DFT results

Ba2ZrSnO6 in P4/mmm by PBEsol → lowest zone-center optical phonon frequency (negative if imaginary) 87.24 1/cm
GaInAsSb in Pmm2 by LDA → lowest zone-center optical phonon frequency (negative if imaginary) 46.59 1/cm
L12 PdCu3 in Pm-3m, (001) plane strained biaxially by -2% by MEAM (force field) → lowest zone-center optical phonon frequency (negative if imaginary) 118.2 1/cm
BiSbSe2Te, freestanding sheet by PET-OMat-S+D3(BJ) (machine-learned potential) → lowest zone-center optical phonon frequency (negative if imaginary) 48.18 1/cm